Computed values

formula; symmetry; case; method; result
O5Ta2; Cmmm, no. 65; (010)-oriented surface, 19.5 Å thick layer; HSE06@PBE; ionization energy 6.82 eV
MoS4Ta; P-6m2, no. 187; chlorine incorporated on the sulfur sublattice (Cl_S) (next to 3 Ta), -1% equibiaxial strain parallel to (0001), Cl doping level 6.25%; PBE+D3(BJ); density of states within about 0.4 eV of the Fermi level 0.246 states/eV per atom
LiPS4Zn; I-4, no. 82; (100)-oriented surface, 14.3 Å thick layer; GGA-PBE; electron affinity 3.44 eV
Se2Ti; -; two-dimensional (2D) nanosheet; GGA-PBE; work function 5.36 eV